DFT results

When Cs2HgSe (space group Fm-3m) is calculated with GGA-PBEsol, the softest optical mode frequency at q = 0 (negative if unstable) is 37.88 cm-1, the average high-frequency dielectric constant is 6.726, the n$_{avg}$ (long-wavelength limit, mean over directions) is 2.593 and the signed birefringence (n$_ε$ − n$_ω$) is 0.000.
When orthorhombic KCuS (space group Pnma) is calculated with GGA-PBEsol (remark: doubtful), the hole effective mass m$_h$* harmonically averaged over directions is 0.930 m_0.
When trigonal Mg$_2$CdZn$_3$S$_6$ (space group P3m1) is calculated with r²SCAN (remark: doubtful), the hole effective mass m$_h$* harmonically averaged over directions is 0.659 m_0.
When Rb3LiI8 (space group Cm) is calculated with r²SCAN, the E$_f$ is -1.23 eV atom⁻¹.
When monoclinic Hg$_4$Zn$_2$SeTe$_5$ (space group Cm) is calculated with SevenNet-l3i5 (machine-learned potential), the average volume per atom is 33.3 Å^3/atom.
We ran HSE06+D3(BJ) on trigonal Hf$_2$ZrSe$_2$Te$_4$ (space group P3m1) (-0.8% uniaxial strain along [11-20]) and found that its calculated band gap is 0.00 eV.
When triclinic Pt$_4$AsP$_6$N (space group P1) is calculated with r²SCAN, the ρ is 9.519 g/cm^3, the average nearest-neighbor distance is 2.158 angstrom, the a is 5.683 angstrom, the lattice parameter b is 5.691 angstrom, the lattice constant c is 5.691 angstrom and the mean nearest-neighbour distance of N is 1.682 angstrom.
When trigonal ordered Mg$_{0.5}$Zn$_{0.5}$O (space group P3m1) (+2% biaxial strain in the (0001) plane, other dimensions held) is calculated with HSE, the calculated band gap is 3.26 eV. In the lab, Mg0.5Zn0.5O (alloy) shows a band gap of 4.5 eV (film).
We ran PET-OMAD-S (machine-learned potential) on tetragonal GaAl$_2$As$_3$ (space group I$\bar{4}$m2) (+2.4% biaxial strain in the (110) plane) and found that its average volume per atom is 23.4 Å^3/atom.
When AgGa2PTe2 (space group I-4m2) is calculated with LDA (remark: without LO-TO splitting), the ω$_{max}$(Γ) is 330 cm-1.
When tetragonal ordered Cd$_{0.5}$Hg$_{0.5}$S (space group I$\bar{4}$2d) is calculated with vdW-DF3-opt1 (remark: doubtful: the gap is so narrow that the bands may be crossed or inverted), the calculated E$_g$^dir is 0.124 eV.
When trigonal AlSiTe$_3$ (space group P$\bar{3}$1m) is calculated with r2SCAN+rVV10+SOC, the calculated E$_g$^dir is 1.371 eV.
We ran PBEsol+DMFT on orthorhombic Gd$_2$CoIr$_5$Pt$_4$ (space group Immm) and found that its maximum PM-phase persistent d-shell moment is 0.852 μ_B, its max. instantaneous d moment is 1.636 μ_B and its quasiparticle mass enhancement is 1.348.
We ran GGA-PBEsol on orthorhombic-II HfO$_2$ (+2.4% biaxial strain in the (001) plane) and found that its strain energy is 14.32 meV atom⁻¹ and its mean in-plane stress σ$_∥$ (positive = tensile) is 9.285 GPa.
We ran GGA-PBEsol on trigonal MgScTi (space group P3m1) and found that its average volume per atom is 20.6 Å^3/atom.
When triclinic ordered Na$_{0.5}$Li$_{1.5}$SnO$_3$ (space group P1) is calculated with r²SCAN (remark: doubtful), the hole effective mass m$_h$* harmonically averaged over directions is 2.296 m_0.